Compound  Case  Functional  Remark  Result
a free-standing (111) film of 6 cation layers cut from polar orthorhombic (Pca21) ZrO2  polar axis c, 1×2 cell, with 2 × (OH⁻ added on the positive face and H⁺ added on the negative face), doped with 2 Y for Zr and 1 O vacancy per 92 Å² cell, dopants in the outermost cation layer at the polarization's positive face  LDA on r2SCAN+rVV10 geometries  not checked against measurements  dopant solution energy (bixbyite Y2O3 consumed, monoclinic ZrO2 formed) -1.033 eV per Y
a free-standing (10-10) film of 6 cation layers cut from wurtzite (P63mc) AlN  3×2 cell, bare, doped with 1 Y for Al per 92 Å² cell, dopants in the second cation layer  LDA on r2SCAN+rVV10 geometries  not checked against measurements  solution energy (taking up rock-salt YN and giving off wurtzite AlN) 1.613 eV per Y; ΔE_vac(doped) − ΔE_vac(undoped) with ΔE_vac taken as dopant-side face minus far face -0.23 eV